{"compound": "trigonal TaGeSi", "space_group": "P3212", "system": "(0001) slab, 11.1 Å thick layer", "method": "GGA-PBEsol", "work function [eV]": 4.32}
{"compound": "orthorhombic ZnMgGeO4", "space_group": "Imma", "method": "rigid-ion Morse (force field)", "bulk modulus B0 [GPa]": 177}
{"compound": "rhombohedral sodium metatantalate", "space_group": "R3c", "system": "(11-20) slab, 11.0 Å thick layer", "method": "r²SCAN", "E_vac − E_VBM [eV]": 6.87}
{"compound": "hexagonal Co2Mg", "space_group": "P63/mmc", "method": "r²SCAN", "remark": "doubtful: it includes the strain energy of another functional's geometry", "formation enthalpy [eV per atom]": 0.01}
{"compound": "trigonal AlCuCaSb2", "space_group": "P3m1", "system": "(11-20) slab, 4.4 Å thick layer", "method": "GGA-PBE", "E_vac − E_VBM [eV]": 4.46}
{"compound": "orthorhombic Al2Ga2PN3", "space_group": "Fmm2", "method": "PET-OMat-S (machine-learned potential)", "bulk modulus B0 [GPa]": 139}
{"compound": "rock-salt HfN", "space_group": "Fm-3m", "system": "(001) surface, 9.1 Å film", "method": "WC", "remark": "doubtful: it includes the strain energy of another functional's geometry", "E_surf [J/m2]": 1.77}
{"compound": "rhombohedral Bi2V3", "space_group": "R-3m", "method": "DFT-LDA", "calculated bandgap energy [eV]": 0.00}
{"compound": "MoO3-II", "space_group": "P21/m", "method": "r²SCAN+rVV10", "average interlayer spacing [Å]": 6.880}
{"compound": "rhombohedral SnZnMgGeO6", "space_group": "R3", "system": "indium substitutional on zinc, 1 in every 4 substituted", "method": "GGA-PBEsol", "a [Å]": 5.199, "c lattice constant [Å]": 14.02, "average distance from the dopant site to its 3 nearest neighbors [Å]": 2.103, "relative change in mean atomic volume [%]": 2.863}
{"compound": "rhombohedral TiZrN2", "space_group": "R-3m", "system": "neutral vacant zirconium site, pure-element reservoirs, 28-atom supercell", "method": "PET-OMat-S (machine-learned potential)", "energy of formation [eV]": 2.61}
{"compound": "Cd2Zn2Se3S", "space_group": "Fmm2", "method": "PET-OMat-S+D3(BJ) (machine-learned potential)", "VRH shear modulus G [GPa]": 20.59, "Hill-averaged Young's modulus [GPa]": 55.25, "highest zone-center phonon frequency of the computed cell [1/cm]": 281.1, "mixing enthalpy with respect to P-4m2 CdZnS2 and P-4m2 CdZnSe2 [meV per atom]": 2.957}